Calculated properties

formula; space group; method; superconducting T_c within the isotropic approximation to Eliashberg theory [K]; lab value
NaLi2P2; #139; isotropic Eliashberg theory in PBEsol; 0.0; -
rock-salt TiC; Fm-3m; isotropic Eliashberg theory in PBEsol; 0.0; superconducting temperature 1.1 K (half of normal resistance lost)
HfTaNb4; #164; isotropic Eliashberg theory in PBEsol; 14.1; -
HfSb; #198; isotropic Eliashberg theory in PBEsol; 0.0; -
ThTe; P-6m2; isotropic Eliashberg theory in PBEsol; 0.0; -
LiLuTl2; #123; isotropic Eliashberg theory in PBEsol; 0.2; -
ThAg2; #191; isotropic Eliashberg theory in PBEsol; 0.0; -
Ti3Re3BeSi2; #189; isotropic Eliashberg theory in PBEsol; 1.2; -
Ba2Nb5O9; #123; isotropic Eliashberg theory in r2SCAN; 0.0; -
Y2ON; I41/amd; isotropic Eliashberg theory in PBEsol; 0.5; -
ScIr2Si2; I4/mmm; isotropic Eliashberg theory in PBEsol; 0.1; -
ZrNb7; R-3m; isotropic Eliashberg theory in PBEsol; 16.5; -
Ni3Sn-type MoRh3; -; isotropic Eliashberg theory in PBEsol; 0.6; -
SrPdH2; #123; isotropic Eliashberg theory in PBEsol; 0.1; -
SrBeGe; #194; isotropic Eliashberg theory in PBEsol; 0.0; -
Cu2SbS4; #164; isotropic Eliashberg theory in PBEsol; 1.1; -